Crystal; Symmetry; Case; Method; Remark; Result
MoO₅Sr₂(011) surface; No. 1; -; HSE06, as a correction to r2SCAN; a learned potential puts a cut that couldn't be used 0.11 J/m² lower; "EA (HSE06) 3.36 eV; ionisation energy calculated with HSE06 6.85 eV"
benitoite-type Ge₃O₉TaTl(0001) surface; -; -; HSE06, as a correction to r2SCAN; -; EA (HSE06) 2.07 eV
hexagonal RbZnF3; P63/mmc; (10-10) surface; HSE06, as a correction to r2SCAN; -; "EA (HSE06) 1.29 eV; ionization energy of the lowest-energy surface (HSE06) 8.03 eV"
AlInO₄Zn(110) surface; No. 63; -; HSE06, as a correction to r2SCAN; -; "EA (HSE06) 3.74 eV; ionisation energy calculated with HSE06 7.09 eV"
Hf₂O₆Th(211̄) surface; No. 14; -; HSE06, as a correction to r2SCAN; -; "EA (HSE06) 2.12 eV; ionisation energy calculated with HSE06 7.87 eV"
Gd₂HfMgO₆(121) surface; No. 11; -; HSE06, as a correction to r2SCAN; about 1.3 eV less on a face of like energy; "EA (HSE06) 1.24 eV; ionisation energy calculated with HSE06 7.31 eV"
Ca₂GdO₆Ta double perovskite(001) surface; -; -; HSE06, as a correction to r2SCAN; "from the mean of two faces 1.0 eV apart; about 0.8 eV more on a face of like energy"; "EA (HSE06) 0.70 eV; ionisation energy calculated with HSE06 6.14 eV"
O₅RaSn₂(001) surface; No. 64; -; HSE06, as a correction to r2SCAN; the crystal distorts in a learned potential; "EA (HSE06) 3.24 eV; ionization energy of the lowest-energy surface (HSE06) 6.42 eV"
O₆Sc₃Y(301̄) surface; No. 11; -; HSE06, as a correction to r2SCAN; -; "EA (HSE06) 3.12 eV; ionisation energy calculated with HSE06 7.39 eV"